crystal	symmetry	functional	elastic stiffness constant C44 [GPa]	elastic stiffness constant C55 [GPa]	elastic stiffness constant C66 [GPa]	elastic stiffness constant C15 [GPa]	elastic stiffness constant C25 [GPa]	elastic stiffness constant C35 [GPa]
Sr5Sn4	C2/m	r2SCAN meta-GGA	29.1	24.7	25.0	-4.6	2.1	-11.0